Calculated properties

Calculations on VCuCl2F (C2/m) (at 1.5 GPa) with revTPSS yield a net magnetic moment of 0.00 μB/atom.